Simulation summary

Calculations on a recoiling Ga atom in GaN (gallium nitride) (P63mc) (wurtzite structure, bonded to 4 N, 192-atom cell at 0 K, kicked about 3° off [000-1], 69° from pointing at a bonded neighbour, on a line that passes 0.2 Å from the N atom 3.2 Å ahead, one trajectory after a recoil of 51.4 eV) with r2SCAN molecular dynamics (remark: an atom ends near the limit at which its site counts as vacant) yield a number of gallium vacancies remaining of 0.00 and a number of nitrogen vacancies remaining of 1. Calculations on a recoiling Sb atom in GaSb (F-43m) (bonded to 4 Ga, 144-atom cell at 0 K, kicked about 3° off [111], 68° from pointing at a bonded neighbour, on a line that passes 2.3 Å from the Ga atom 4.5 Å ahead, one trajectory after a recoil of 11.9 eV) with r2SCAN molecular dynamics (remark: may depend on what counts as a vacant site) yield a number of gallium vacancies remaining of 0.00 and a number of antimony vacancies remaining of 0.00.